Calculated properties

When a Br atom (bonded to Hf; accepting an H bond from O; one of 3 alike) of intact adsorbed HfBr4 on non-crystalline HfO2 carrying 6.7 OH per nm² of surface (0.84 nm⁻² coverage) is calculated with r²SCAN+rVV10 (remark: one small patch, and a learned potential made the glass), the internuclear distance of the bromine-hafnium bond is 2.59 angstrom, the H···A contact length of the accepted hydrogen bond (D = O) is 2.43 angstrom and the height z (z = 0 at the top heavy atom of the adsorbate-free surface) is 0.7 angstrom.